When WCoGe [Pnma] is calculated with r2SCAN+rVV10, the density of states within about 0.4 eV of the Fermi level is 0.647 states/eV per atom.
We ran HSE06 on Sb at the Cu position in TiCu2Al [Fm-3m, #225] (1 in 16) and found that its density of states within about 0.4 eV of the Fermi level is 0.338 states/eV per atom.